{"formula": "Ru2CoSn", "sg": "Fm-3m", "xc": "GGA-PBEsol", "V/N [A^3/atom]": 14.3}
{"formula": "ordered Mg0.5Zn0.5S0.5Se0.5", "sg": "R3m", "xc": "GGA-PBE", "V/N [A^3/atom]": 23.4}